DFT results

Crystal & Symmetry & System & Method & Calculated minimum vertical band gap [eV] \\
\hline
tetragonal RbCl₂ & I4/mmm, no. 139 & +1.5% (110) biaxial strain & AM05 & 2.522 \\